DFT results

When NbVF6 (Fm-3m) is calculated with PBEsol+SOC (remark: not the ground state), the magnetization M is 0.25 μB per atom.